Compound; Case; Theory; Remark; Shortest bond length Hf-O [Å]; Longest bond length Hf-O [Å]; Shortest bond length Hf-F [Å]; Longest bond length Hf-F [Å]; Bond length Hf-N (to the adsorbate) [Å]
F-terminated amorphous HfO2 (6.7 F nm⁻²); "surface Hf atom (bonded to 3 O and 4 F, and to N of the adsorbate; 2.7 Å below the adsorbate-free surface's top heavy atom) beside intact adsorbed aniline, coverage 0.84 per nm²"; r²SCAN+rVV10; "one small patch, and a learned potential made the glass; the surface is metastable, as it has a lower form"; 2.01; 2.03; 2.19; 2.47; 2.47